ordered Al0.25Ga0.75As (No. 8) by PET-OMAD-S (machine-learned potential) => volume 22.8 Å³/atom
In4AsN3 (No. 215), +0.75% uniaxial strain along [001] by PBE => theoretical density 6.322 g/cm3, ⟨d_NN⟩ 2.280 angstrom, smallest first-neighbour distance of arsenic 2.519 angstrom, longest As bond length in the first coordination shell 2.519 angstrom, average strain perpendicular to the loading direction -0.309 %
YLaGeI2, two-dimensional crystal, +0.75% biaxial strain in its plane by PW91+SOC => conduction-band effective mass 0.27 m_e
CsTlF2 (cesium thallium fluoride) (No. 123) by PBE => calculated E_g 3.20 eV